Computed values

- 4H-carborundum, gold on the carbon site (Au_C), 2b site, CN = 4 (Si), d_avg = 1.88 Å: r2SCAN meta-GGA Bader charge of the Au atom (defect charge +3) -1.16 e, Bader charge of the Au atom (defect charge +2) -1.45 e, Bader charge of the Au atom (defect charge 0) -2.09 e
- rutile tin(IV) oxide (P42/mnm), interstitial gold atom (Au_i): r2SCAN meta-GGA Bader charge of the Au atom (defect charge +4) 1.31 e, Bader charge of the Au atom (defect charge +3) 1.07 e, Bader charge of the Au atom (defect charge +2) 0.69 e, Bader charge of the Au atom (defect charge +1) 0.34 e